DFT results

crystal & system & theory & remark & Ed (any lasting lattice damage) [eV] & minimum recoil energy to create a vacancy–interstitial pair of either the recoiling atom or another atom [eV] \\
\hline
WS2 & W primary knock-on atom (PKA), 2H phase, PKA bonded to 6 S atoms, 150-atom cell at 0 K, r2SCAN+rVV10 lattice constants, PKA launched ~3° off [-1010] and 38° from the vector to a bonded neighbour, aimed 1.5 Å wide of the S atom 1.9 Å in front & r²SCAN molecular dynamics & not checked against measurements; may be off, as a trajectory didn't conserve energy well & 31.1 & 31.1 \\
Si2N2O & Si primary knock-on atom (PKA), in sinoite (c < b < a), an atom bonded to 3 N and 1 O in a 200-atom cell at 0 K, recoiling about 3° off a bond toward the bonded neighbour, 3° off-bond, 97° from the c axis, 0.1 Å from the O atom 1.6 Å ahead & r²SCAN molecular dynamics & this method missed its lab check in oxides & 31.1 & 31.1 \\
HfO2 & Hf primary knock-on atom (PKA), monoclinic P2_1/c baddeleyite structure with a < b < c and β = 99°, CN = 7 (O), 192-atom cell, 0 K, knock-on direction [-1 -0.09 0.02], 47° off aiming at a bonded neighbour, line of flight 0.8 Å from the O atom 3.5 Å in front & r²SCAN molecular dynamics & this method missed its lab check in oxides & 49.1 & 49.1 \\